Calculated properties

Compound, Symmetry, Case, Functional, Remark, Result
dihafnium silicide, I4/mcm, Hf excess of 0.2 at.%, r2SCAN + transition-state theory with r2SCAN vibrations, this method missed its lab check on diffusion in compounds; a lower path may exist, Arrhenius activation energy at 300 °C of the net-transport (not tracer) diffusivity of Hf (along c) 2.57 eV; log10 of the net-transport (not tracer) diffusivity of Hf in cm²/s at 100 °C (along c) -38.1; log10 of the net-transport (not tracer) diffusivity of Hf in cm²/s at 300 °C (along c) -26.0; log10 of the net-transport (not tracer) diffusivity of Hf in cm²/s at 400 °C (along c) -22.6; prefactor of the net-transport (not tracer) diffusivity of Hf (along c) 0.0004 cm²/s; activation volume of the net-transport (not tracer) diffusivity of Hf (along c) 0.32 atomic volumes
HfSi, Pnma, 0.2 at.% excess Hf, r2SCAN + transition-state theory with r2SCAN vibrations, this method missed its lab check on diffusion in compounds; a lower path may exist, Arrhenius activation energy at 300 °C of the net-transport (not tracer) diffusivity of Hf (along c) 3.53 eV; log10 of the net-transport (not tracer) diffusivity of Hf in cm²/s at 100 °C (along c) -51.7; log10 of the net-transport (not tracer) diffusivity of Hf in cm²/s at 300 °C (along c) -34.9; log10 of the net-transport (not tracer) diffusivity of Hf in cm²/s at 400 °C (along c) -30.3; prefactor of the net-transport (not tracer) diffusivity of Hf (along c) 0.0002 cm²/s; activation volume of the net-transport (not tracer) diffusivity of Hf (along c) 0.64 atomic volumes
hafnium disilicide, Cmcm, Hf excess of 0.2 at.%, r2SCAN + transition-state theory with r2SCAN vibrations, this method missed its lab check on diffusion in compounds; a lower path may exist, Arrhenius activation energy at 300 °C of the net-transport (not tracer) diffusivity of Hf (along b) 3.75 eV; log10 of the net-transport (not tracer) diffusivity of Hf in cm²/s at 100 °C (along b) -57.0; log10 of the net-transport (not tracer) diffusivity of Hf in cm²/s at 300 °C (along b) -39.3; log10 of the net-transport (not tracer) diffusivity of Hf in cm²/s at 400 °C (along b) -34.4; prefactor of the net-transport (not tracer) diffusivity of Hf (along b) 5e-07 cm²/s; activation volume of the net-transport (not tracer) diffusivity of Hf (along b) -1.57 atomic volumes
HfAl, Cmcm, no deviation from stoichiometry, r2SCAN + transition-state theory with r2SCAN vibrations, this method missed its lab check on diffusion in compounds; a lower path may exist, Arrhenius activation energy at 300 °C of the net-transport (not tracer) diffusivity of Hf (along b) 5.26 eV; log10 of the net-transport (not tracer) diffusivity of Hf in cm²/s at 100 °C (along b) -71.0; log10 of the net-transport (not tracer) diffusivity of Hf in cm²/s at 300 °C (along b) -46.2; log10 of the net-transport (not tracer) diffusivity of Hf in cm²/s at 400 °C (along b) -39.3; prefactor of the net-transport (not tracer) diffusivity of Hf (along b) 1 cm²/s; activation volume of the net-transport (not tracer) diffusivity of Hf (along b) 0.94 atomic volumes